DFT results

[PET-MAD-S 1.6 (machine-learned potential)] TaNbWMo (space group Cmmm): energy relative to the P4mm order = 0.614 meV/atom
[DFT-r2SCAN] YCu2BiO2Se2 (space group Cmm2), Cmm2 order: energy relative to the P4mm order = 3.965 meV/atom
[optB88-vdW] CsKNa₂Te₂ (space group Pmma) (remark: doubtful: it includes the strain energy of another functional's geometry): energy relative to the P4mm order = -2.289 meV/atom
[BEEF-vdW] MnFe₉CoPt (space group I4/mmm), I4/mmm order with 100% unlike pairs (remark: doubtful: it includes the strain energy of another functional's geometry): energy relative to the P4mm order = -4.004 meV/atom